formula, case, method, remark, quadrupole coupling C_Q of ¹⁷O [MHz], field-gradient asymmetry η
"amorphous multicomponent oxide with In, Ga and Zn cations in a mole ratio of 1:3:6", "O atom (bonded to 1 In, 1 Ga and 2 Zn; 3.49 Å from the defect) at interstitial H (charge +1; as a hydroxyl; nearest metals Zn at 2.2 Å, Zn at 2.4 Å, Ga at 2.4 Å, In at 2.7 Å and Zn at 2.8 Å)", r²SCAN, such values missed their lab check; a learned potential made the glass, 2.72, 0.68